{"compound": "hafnium zirconium germanide HfZrGe", "space_group": "P4/nmm, tetragonal", "method": "MACE-MPA-0 (machine-learned potential)", "elastic stiffness constant C44 [GPa]": 65.02, "Hill-averaged Poisson ratio": 0.270}
{"compound": "calcium gold arsenide Ca2AuAs", "space_group": "R3m, rhombohedral", "method": "MACE-MPA-0 (machine-learned potential)", "elastic stiffness constant C44 [GPa]": 10.25, "Hill-averaged Poisson ratio": 0.332, "isotropic aggregate VP [km s⁻¹]": 3.194, "aggregate shear-wave velocity VS [km s⁻¹]": 1.603, "Debye temperature (elastic) [K]": 174.9}
{"compound": "intermetallic ScZrRhCu", "space_group": "F-43m, cubic", "method": "DFT (PBEsol)", "elastic stiffness constant C44 [GPa]": 49.94, "Hill-averaged Poisson ratio": 0.366, "isotropic aggregate VP [km s⁻¹]": 5.092, "aggregate shear-wave velocity VS [km s⁻¹]": 2.338, "Debye temperature (elastic) [K]": 306.5}
{"compound": "gallium selenide Ga2Se5", "space_group": "I4/m, tetragonal", "method": "SevenNet-0 (machine-learned potential)", "elastic stiffness constant C44 [GPa]": 14.10, "Hill-averaged Poisson ratio": 0.218, "isotropic aggregate VP [km s⁻¹]": 2.784, "aggregate shear-wave velocity VS [km s⁻¹]": 1.672, "Debye temperature (elastic) [K]": 184.2}
{"compound": "chalcopyrite AuInTe2", "method": "DFT (PBEsol)", "elastic stiffness constant C44 [GPa]": 22.54, "Hill-averaged Poisson ratio": 0.357, "isotropic aggregate VP [km s⁻¹]": 3.149, "aggregate shear-wave velocity VS [km s⁻¹]": 1.484, "Debye temperature (elastic) [K]": 155.6}
{"compound": "BaMoPO6", "space_group": "P312, trigonal", "method": "SevenNet-l3i5 (machine-learned potential)", "remark": "not the ground state", "elastic stiffness constant C44 [GPa]": 34.16, "Hill-averaged Poisson ratio": 0.349, "isotropic aggregate VP [km s⁻¹]": 5.785, "aggregate shear-wave velocity VS [km s⁻¹]": 2.786, "Debye temperature (elastic) [K]": 385.3}
{"compound": "Al3PTe2", "space_group": "I4/mmm, tetragonal", "method": "r2SCAN meta-GGA", "elastic stiffness constant C44 [GPa]": 10.00, "Hill-averaged Poisson ratio": 0.224}
{"compound": "gallium aluminum selenide GaAlSe3", "space_group": "R32, rhombohedral", "method": "DFT (PBEsol)", "elastic stiffness constant C44 [GPa]": 24.04, "Hill-averaged Poisson ratio": 0.322, "isotropic aggregate VP [km s⁻¹]": 4.716, "aggregate shear-wave velocity VS [km s⁻¹]": 2.415, "Debye temperature (elastic) [K]": 292.7}
{"compound": "SrInGaSnO6", "space_group": "R3, rhombohedral", "method": "MACE-MPA-0 (machine-learned potential)", "elastic stiffness constant C44 [GPa]": 42.97, "Hill-averaged Poisson ratio": 0.329, "isotropic aggregate VP [km s⁻¹]": 5.549, "aggregate shear-wave velocity VS [km s⁻¹]": 2.803, "Debye temperature (elastic) [K]": 396.6}
{"compound": "hafnium tantalum carbide Hf2TaC3", "space_group": "P-3m1, trigonal", "method": "PET-OMat-S (machine-learned potential)", "elastic stiffness constant C44 [GPa]": 203.6, "Hill-averaged Poisson ratio": 0.207, "isotropic aggregate VP [km s⁻¹]": 6.169, "aggregate shear-wave velocity VS [km s⁻¹]": 3.748, "Debye temperature (elastic) [K]": 538.0}
{"compound": "intermetallic Ca2CuIn", "space_group": "P4/mmm, tetragonal", "method": "PET-OMat-S (machine-learned potential)", "elastic stiffness constant C44 [GPa]": 28.48, "Hill-averaged Poisson ratio": 0.252, "isotropic aggregate VP [km s⁻¹]": 3.963, "aggregate shear-wave velocity VS [km s⁻¹]": 2.282, "Debye temperature (elastic) [K]": 256.4}
{"compound": "silver germanide Ag3Ge", "space_group": "Pm-3m, cubic", "method": "DFT (PBEsol)", "elastic stiffness constant C44 [GPa]": 35.02, "Hill-averaged Poisson ratio": 0.389, "isotropic aggregate VP [km s⁻¹]": 3.834, "aggregate shear-wave velocity VS [km s⁻¹]": 1.635, "Debye temperature (elastic) [K]": 214.8}
{"compound": "Nb4InC2P", "space_group": "P-6m2, hexagonal", "method": "DFT (PBEsol)", "elastic stiffness constant C44 [GPa]": 140.3, "Hill-averaged Poisson ratio": 0.252, "isotropic aggregate VP [km s⁻¹]": 6.667, "aggregate shear-wave velocity VS [km s⁻¹]": 3.838, "Debye temperature (elastic) [K]": 521.1}
{"compound": "intermetallic IrNi", "space_group": "Pm-3m, cubic", "method": "HSE12", "remark": "doubtful: a missing or small moment may come from starting with too little spin, or none", "elastic stiffness constant C44 [GPa]": 245.7}
{"compound": "lead tungsten nitride Pb3W2N6", "space_group": "I4/mmm, tetragonal", "method": "SevenNet-l3i5 (machine-learned potential)", "elastic stiffness constant C44 [GPa]": 16.01, "Hill-averaged Poisson ratio": 0.387, "isotropic aggregate VP [km s⁻¹]": 3.789, "aggregate shear-wave velocity VS [km s⁻¹]": 1.627, "Debye temperature (elastic) [K]": 218.4}
{"compound": "RbICl2", "space_group": "P63/mmc", "method": "PBEsol+D3(BJ)", "elastic stiffness constant C44 [GPa]": -1.69}
{"compound": "intermetallic Sc2AuGa3", "space_group": "P3m1, trigonal", "method": "MACE-MPA-0 (machine-learned potential)", "elastic stiffness constant C44 [GPa]": 55.70, "Hill-averaged Poisson ratio": 0.255, "isotropic aggregate VP [km s⁻¹]": 4.410, "aggregate shear-wave velocity VS [km s⁻¹]": 2.528, "Debye temperature (elastic) [K]": 316.0}
{"compound": "intermetallic MoNi2", "space_group": "P6/mmm, hexagonal", "method": "PET-OMAD-S (machine-learned potential)", "elastic stiffness constant C44 [GPa]": 52.15, "Hill-averaged Poisson ratio": 0.347, "isotropic aggregate VP [km s⁻¹]": 5.976, "aggregate shear-wave velocity VS [km s⁻¹]": 2.894, "Debye temperature (elastic) [K]": 423.8}
{"compound": "NaCa2PO", "space_group": "P4/mmm, tetragonal", "method": "MACE-MPA-0+D3(BJ) (machine-learned potential)", "elastic stiffness constant C44 [GPa]": 34.40, "Hill-averaged Poisson ratio": 0.222, "isotropic aggregate VP [km s⁻¹]": 6.767, "aggregate shear-wave velocity VS [km s⁻¹]": 4.046, "Debye temperature (elastic) [K]": 503.2}
{"compound": "intermetallic Mg6PdIn2", "space_group": "P-62m, hexagonal", "method": "MACE-MPA-0 (machine-learned potential)", "elastic stiffness constant C44 [GPa]": 18.72, "Hill-averaged Poisson ratio": 0.296, "isotropic aggregate VP [km s⁻¹]": 3.985, "aggregate shear-wave velocity VS [km s⁻¹]": 2.146, "Debye temperature (elastic) [K]": 256.0}
{"compound": "intermetallic ZnPtSn", "space_group": "F-43m, cubic", "method": "DFT-LDA", "elastic stiffness constant C44 [GPa]": 29.08, "Hill-averaged Poisson ratio": 0.414, "isotropic aggregate VP [km s⁻¹]": 3.846, "aggregate shear-wave velocity VS [km s⁻¹]": 1.472, "Debye temperature (elastic) [K]": 186.6}
{"compound": "intermetallic LiNbOsPb", "space_group": "F-43m, cubic", "method": "N12", "elastic stiffness constant C44 [GPa]": 82.40, "Hill-averaged Poisson ratio": 0.322, "isotropic aggregate VP [km s⁻¹]": 4.486, "aggregate shear-wave velocity VS [km s⁻¹]": 2.301, "Debye temperature (elastic) [K]": 303.5}
{"compound": "Hg4Zn2S3Se3", "space_group": "P3m1, trigonal", "method": "r2SCAN meta-GGA", "elastic stiffness constant C44 [GPa]": 14.85, "Hill-averaged Poisson ratio": 0.364, "isotropic aggregate VP [km s⁻¹]": 3.407, "aggregate shear-wave velocity VS [km s⁻¹]": 1.575, "Debye temperature (elastic) [K]": 179.6}
{"compound": "GaPSiSe", "space_group": "P3m1", "method": "PET-OMat-S+D3(BJ) (machine-learned potential)", "elastic stiffness constant C44 [GPa]": 15.85, "Hill-averaged Poisson ratio": 0.191}
{"compound": "intermetallic VCr7", "space_group": "I4/mmm, tetragonal", "method": "PET-OMat-S (machine-learned potential)", "elastic stiffness constant C44 [GPa]": 83.27, "Hill-averaged Poisson ratio": 0.288, "isotropic aggregate VP [km s⁻¹]": 6.986, "aggregate shear-wave velocity VS [km s⁻¹]": 3.809, "Debye temperature (elastic) [K]": 556.8}
{"compound": "Cu2TlAlSe4", "space_group": "I-42m", "method": "DFT (PBEsol)", "elastic stiffness constant C44 [GPa]": 32.17, "Hill-averaged Poisson ratio": 0.339, "isotropic aggregate VP [km s⁻¹]": 3.942, "aggregate shear-wave velocity VS [km s⁻¹]": 1.944, "Debye temperature (elastic) [K]": 228.1}
{"compound": "Ga4GeSb2Se", "space_group": "I-42m, tetragonal", "method": "SevenNet-0 (machine-learned potential)", "elastic stiffness constant C44 [GPa]": 16.51, "Hill-averaged Poisson ratio": 0.323, "isotropic aggregate VP [km s⁻¹]": 3.318, "aggregate shear-wave velocity VS [km s⁻¹]": 1.697, "Debye temperature (elastic) [K]": 187.9}
{"compound": "hafnium iron nickel silicide HfFeNiSi2", "space_group": "I-4m2, tetragonal", "method": "MACE-MPA-0 (machine-learned potential)", "elastic stiffness constant C44 [GPa]": 84.32, "Hill-averaged Poisson ratio": 0.304, "isotropic aggregate VP [km s⁻¹]": 5.712, "aggregate shear-wave velocity VS [km s⁻¹]": 3.028, "Debye temperature (elastic) [K]": 421.5}
{"compound": "HfSn3S5Se3", "space_group": "R3m, rhombohedral", "method": "MACE-MPA-0 (machine-learned potential)", "elastic stiffness constant C44 [GPa]": 17.91, "Hill-averaged Poisson ratio": 0.242, "isotropic aggregate VP [km s⁻¹]": 3.461, "aggregate shear-wave velocity VS [km s⁻¹]": 2.019, "Debye temperature (elastic) [K]": 227.2}
{"compound": "intermetallic Y2Ir3Ga", "space_group": "R-3m, rhombohedral", "method": "PET-OMat-S (machine-learned potential)", "elastic stiffness constant C44 [GPa]": 42.01, "Hill-averaged Poisson ratio": 0.324, "isotropic aggregate VP [km s⁻¹]": 4.432, "aggregate shear-wave velocity VS [km s⁻¹]": 2.263, "Debye temperature (elastic) [K]": 287.3}
{"compound": "calcium copper indium sulfide Ca2CuInS4", "space_group": "I-42m, tetragonal", "method": "PET-MAD-S 1.6 (machine-learned potential)", "elastic stiffness constant C44 [GPa]": 6.55, "Hill-averaged Poisson ratio": 0.422}
{"compound": "cesium rubidium sodium arsenide CsRb2Na3As2", "space_group": "R-3m, rhombohedral", "method": "DFT (PBEsol)", "elastic stiffness constant C44 [GPa]": 7.82, "highest phonon frequency at q = 0 for the cell used in the calculation [cm^-1]": 269.7, "Hill-averaged Poisson ratio": 0.294, "isotropic aggregate VP [km s⁻¹]": 2.643, "aggregate shear-wave velocity VS [km s⁻¹]": 1.428, "Debye temperature (elastic) [K]": 142.4}